Formula; Symmetry; Method; Result
YPtGa6; P4/mmm; r2SCAN meta-GGA; "field gradient Vzz (Y) 4.08 ×10²¹ V/m²; field gradient's asymmetry (Y) 0.00"
GaGeAt; Cmcm; r2SCAN+rVV10; "field gradient Vzz (Ga) -15.3 ×10²¹ V/m²; field gradient's asymmetry (Ga) 0.43; quadrupole coupling size (Ga) 63.2 MHz; highest NQR line (Ga) 32.6 MHz; field gradient Vzz (Ge) -3.30 ×10²¹ V/m²; field gradient's asymmetry (Ge) 0.46"
Bi2Te2S; P2_1/m; r2SCAN+rVV10; "field gradient Vzz (S) -6.19 ×10²¹ V/m²; field gradient's asymmetry (S) 0.40; quadrupole coupling size (S) 10.4 MHz; highest NQR line (S) 5.33 MHz"
Zr2NbAu; P4/mmm; r2SCAN meta-GGA; "field gradient Vzz (Zr) 4.05 ×10²¹ V/m²; field gradient's asymmetry (Zr) 0.00; quadrupole coupling size (Zr) 17.3 MHz; highest NQR line (Zr) 5.18 MHz; field gradient Vzz (Nb) 9.78 ×10²¹ V/m²; field gradient's asymmetry (Nb) 0.00"